DFT results

Compound & Symmetry & System & Theory & Result \\
\hline
fluorite-type SrF$_2$ & - & neutral fluorine vacancy defect, 24-atom supercell & DFT-PBEsol & total magnetization of the cell 1 Bohr magnetons; largest local spin magnetic moment μ$_{spin}$ 0.030 Bohr magnetons \\
tetragonal MnFePtNi & P4mm, #99 & (110) face, 9.5 Å thick layer & DFT-PBEsol & surface energy 2.31 J/m2 \\
PbCO$_3$ & - & (010)-oriented film, t ≈ 8 Å, outermost O atoms replaced with Se & WC & conduction band minimum below the vacuum level 3.38 eV \\
Cu2CdSnO4 & C2/m & - & DFT-PBEsol & cell length a 11.75 Å; length of lattice vector b 3.253 Å; c 5.906 Å; mass per unit volume 6.318 g/cm³; mean distance to the closest neighbouring atom 1.910 Å; β angle of the conventional unit cell 100.5 deg \\
tetragonal BaSr$_3$F$_4$Cl$_4$ & I4mm, #107 & - & PBE+D3(BJ) & hole eff. mass (directional harmonic avg.) 2.099 m_0 \\
rhombohedral LaYAl$_2$O$_6$ & R32, #155 & tin-on-aluminum substitution, substitution level 1/8 & DFT-PBE & total magnetization of the cell 1 Bohr magnetons; largest local spin magnetic moment μ$_{spin}$ 0.135 Bohr magnetons \\
tetragonal ThSiS & I4/mmm, #139 & arsenic-on-silicon substitution, substitution level 1/10 & DFT-PBEsol & density of electronic states g(E) within roughly 0.4 eV on either side of the Fermi level 0.244 states/eV per atom \\
rhombohedral Zn$_3$InAlO$_6$ & R3m, #160 & gallium-on-zinc substitution (site 1 of 3), substitution level 1/12 & DFT-r2SCAN & cell length a 3.255 Å; c 41.37 Å; mean dopant–neighbour distance over the 4 closest atoms 1.887 Å; relative change in mean atomic volume 0.589 % \\
InGaSe2 & - & Pb substituting for In in a sheet, 1 in 8 & DFT-r2SCAN & energy of substitution 1.36 eV \\
D022 VAl3 & I4/mmm & (100) surface, 7.5 Å film & DFT (LDA) & magnetic moment per atom 0.06 Bohr magnetons per atom \\
tetragonal GaNO$_4$ & I$\bar{4}$, #82 & (100) face, 6.8 Å thick layer & DFT-PBE & VBM depth below vacuum 6.80 eV \\
anti-NiAs-type NbN & - & - & DFT-PBEsol & density of electronic states g(E) within roughly 0.4 eV on either side of the Fermi level 0.209 states/eV per atom \\